First-principles data

a collision-limit estimate on ωB97M-V//PBE0-D3(BJ) predicts that the gas-phase reaction Zr(iBu)(OMe)3 → Zr(OMe)3 + iBu (remark: not checked against measurements) has a common logarithm of an upper bound on the high-pressure-limit rate constant in s⁻¹ at 200 °C of -11.2, a common logarithm of an upper bound on the high-pressure-limit rate constant in s⁻¹ at 300 °C of -5.7 and a common logarithm of an upper bound on the high-pressure-limit rate constant in s⁻¹ at 400 °C of -1.8. a collision-limit estimate on PBE0-D3(BJ) gives the gas-phase reaction [Bi(OH)3]2 → 2 Bi(OH)3 (remark: not checked against measurements) a common logarithm of an upper bound on the high-pressure-limit rate constant in s⁻¹ at 200 °C of 10.1, a common logarithm of an upper bound on the high-pressure-limit rate constant in s⁻¹ at 300 °C of 11.7 and a common logarithm of an upper bound on the high-pressure-limit rate constant in s⁻¹ at 400 °C of 12.8. a collision-limit estimate on ωB97M(2)//PBE0-D3(BJ) predicts that the gas-phase reaction Ta(NEt)Br3 → Ta(NEt)Br2 + Br (remark: not checked against measurements) has a common logarithm of an upper bound on the high-pressure-limit rate constant in s⁻¹ at 200 °C of -28.0, a common logarithm of an upper bound on the high-pressure-limit rate constant in s⁻¹ at 300 °C of -20.1 and a common logarithm of an upper bound on the high-pressure-limit rate constant in s⁻¹ at 400 °C of -14.5. a collision-limit estimate on r2SCAN-D4//PBE0-D3(BJ) gives the gas-phase reaction SnH2Et2 → SnH2Et + Et (remark: not checked against measurements) a common logarithm of an upper bound on the high-pressure-limit rate constant in s⁻¹ at 200 °C of -6.4, a common logarithm of an upper bound on the high-pressure-limit rate constant in s⁻¹ at 300 °C of -1.8 and a common logarithm of an upper bound on the high-pressure-limit rate constant in s⁻¹ at 400 °C of 1.4. a collision-limit estimate on CCSD(T)//PBE0-D3(BJ) predicts that the gas-phase reaction Zn(mmp)2 → Zn(mmp) + mmp (mmp: 1-methoxy-2-methyl-2-propoxo) (remark: not checked against measurements) has a common logarithm of an upper bound on the high-pressure-limit rate constant in s⁻¹ at 200 °C of -26.1, a common logarithm of an upper bound on the high-pressure-limit rate constant in s⁻¹ at 300 °C of -17.8 and a common logarithm of an upper bound on the high-pressure-limit rate constant in s⁻¹ at 400 °C of -11.9. a collision-limit estimate on ωB97M-V//PBE0-D3(BJ) predicts that the gas-phase reaction CoCl2(OMe2) → CoCl2 + Me2O (remark: not checked against measurements) has a common logarithm of an upper bound on the high-pressure-limit rate constant in s⁻¹ at 200 °C of 7.9, a common logarithm of an upper bound on the high-pressure-limit rate constant in s⁻¹ at 300 °C of 9.4 and a common logarithm of an upper bound on the high-pressure-limit rate constant in s⁻¹ at 400 °C of 10.5. a collision-limit estimate on CCSD(T)//PBE0-D3(BJ) predicts that the gas-phase reaction CoCl2(AsH3) → CoCl2 + AsH3 (remark: not checked against measurements) has a common logarithm of an upper bound on the high-pressure-limit rate constant in s⁻¹ at 200 °C of 10.6, a common logarithm of an upper bound on the high-pressure-limit rate constant in s⁻¹ at 300 °C of 11.5 and a common logarithm of an upper bound on the high-pressure-limit rate constant in s⁻¹ at 400 °C of 12.1. a collision-limit estimate on ωB97M-V//PBE0-D3(BJ) predicts that the gas-phase reaction BiBr → Bi + Br (remark: not checked against measurements; spin-orbit coupling is treated only roughly) has a common logarithm of an upper bound on the high-pressure-limit rate constant in s⁻¹ at 200 °C of -12.2, a common logarithm of an upper bound on the high-pressure-limit rate constant in s⁻¹ at 300 °C of -7.6 and a common logarithm of an upper bound on the high-pressure-limit rate constant in s⁻¹ at 400 °C of -4.3.